Calculated properties

r2SCAN ΔSCF on r2SCAN+rVV10 geometries run on NH2/H-terminated AlN(10-10) (one NH2 on each top-layer Al, one H on each top-layer N), Al atom (bonded to 2 C and Cl, and to N of the surface) of intact adsorbed AlMe2Cl, coverage 1.08 per nm² (remark: its lab check passed, but had no case like this) finished: binding energy offset of the aluminum 2p3/2 photoemission peak from the substrate's own peak = -0.09 eV, initial-state contribution to the Al 2p3/2 core-level shift relative to the substrate peak = -0.61 eV, final-state contribution to the Al 2p3/2 core-level shift relative to the substrate peak = 0.52 eV
r2SCAN ΔSCF on r2SCAN+rVV10 geometries run on clean (0001) face of Al2O3 in the alpha phase, surface Al atom (bonded to 6 O; 0.7 Å below the adsorbate-free surface's top heavy atom) beside reacted SF4 (split into F3S (on O) and F (on Al)), coverage 0.73 per nm² (remark: its lab check passed, but had no case like this; other products may be lower) finished: binding energy offset of the aluminum 2p3/2 photoemission peak from the substrate's own peak = -0.17 eV, initial-state contribution to the Al 2p3/2 core-level shift relative to the substrate peak = -0.30 eV, final-state contribution to the Al 2p3/2 core-level shift relative to the substrate peak = 0.13 eV